clean W(110), tricarbonyl(trimethylenemethane)ruthenium adsorbed on a full inhibitor layer of aniline (bound by aniline → C6H6N* + ½ H2; 2.7 per nm²), less one molecule per cell,, simulation cell cross-section 1.48 nm² / rev-vdW-DF2//r²SCAN+rVV10 (remark: not checked against measurements) / molecular adsorption energy (negative if bound): -2.69 eV
TiN(111) ending in a complete oxygen layer at the would-be nitrogen sites, with every third O atom bonded to H, bis(acetylacetonato)dicarbonylruthenium adsorbed, simulation cell cross-section 1.62 nm² / optB88-vdW//r²SCAN+rVV10 (remark: not checked against measurements) / molecular adsorption energy (negative if bound): -1.23 eV
Si0.5Ge0.5(100)-(2×1) with the dangling bond of each dimer atom saturated by one H, RuO4 adsorbed, simulation cell cross-section 1.22 nm² / rev-vdW-DF2//r²SCAN+rVV10 (remark: not checked against measurements; a lower, reacted state exists; one random arrangement of the alloy) / molecular adsorption energy (negative if bound): -0.41 eV
a-Al2O3 with a surface OH coverage of 7.2 per nm², MoOF4 adsorbed on a full inhibitor layer of acetylacetone (enol) (bound by Hacac + OH* → C5H7O2* + H2O; 3.6 per nm²), simulation cell cross-section 1.11 nm² / r²SCAN+rVV10 (remark: not checked against measurements; one patch of a glass that a learned potential made; the slab has a lower form) / molecular adsorption energy (negative if bound): -0.69 eV
Mo(110) with a (2×1) overlayer of 0.5 ML O in threefold hollow sites, MoCl5 adsorbed on a full inhibitor layer of aniline (bound by aniline → C6H6N* + ½ H2; 3.9 per nm²), less one molecule per cell,, simulation cell cross-section 1.82 nm² / r²SCAN+rVV10 (remark: not checked against measurements; the adsorbed precursor is ionized, so this holds only at about one per cell) / molecular adsorption energy (negative if bound): -1.36 eV
clean Ru(0001), Si(NCO)4 adsorbed on a full inhibitor layer of (dimethylamino)trimethylsilane (bound by SiMe3(NMe2) → SiC5H14N* + ½ H2; 1.9 per nm²), less one molecule per cell,, simulation cell cross-section 1.57 nm² / r²SCAN+rVV10 (remark: not checked against measurements) / molecular adsorption energy (negative if bound): -3.63 eV
a-SiO2 with a surface OH coverage of 4.1 per nm², tricarbonyl(trimethylenemethane)ruthenium adsorbed on a full inhibitor layer of octylphosphonic acid (bound by OctPO3H2 + OH* → PC8H18O3* + H2O; 4.1 per nm²), simulation cell cross-section 1.45 nm² / rev-vdW-DF2//r²SCAN+rVV10 (remark: not checked against measurements; one patch of a glass that a learned potential made; the slab has a lower form) / molecular adsorption energy (negative if bound): -0.50 eV
clean Cu(111), HfCl4 adsorbed on a full inhibitor layer of phenol (bound by phenol → C6H5O* + ½ H2; 4.7 per nm²), less one molecule per cell,, simulation cell cross-section 1.48 nm² / r²SCAN+rVV10 (remark: not checked against measurements; the inhibitors move aside, over an unknown barrier) / molecular adsorption energy (negative if bound): -0.96 eV
chlorinated monoclinic HfO2(-111) surface with 2.3 terminal and 6.9 bridging Cl atoms per nm², methoxo(methyl)bis(methylcyclopentadienyl)hafnium adsorbed, simulation cell cross-section 1.31 nm² / optB88-vdW//r²SCAN+rVV10 (remark: not checked against measurements; includes the strain of a crowded layer) / molecular adsorption energy (negative if bound): -0.95 eV
H-terminated Ge(100)-(2×1), one H per surface dimer atom, HfCl4 adsorbed, simulation cell cross-section 1.28 nm² / rev-vdW-DF2//r²SCAN+rVV10 (remark: not checked against measurements) / molecular adsorption energy (negative if bound): -0.46 eV
bare Co(0001), H2O adsorbed on a full inhibitor layer of acetic acid (bound by AcOH → C2H3O2* + ½ H2; 6.8 per nm²), 1.47 nm² cell / RPBE//r²SCAN+rVV10 (remark: r2SCAN+rVV10 missed its lab check on layers' densities and losses) / molecular adsorption energy (negative if bound): 0.22 eV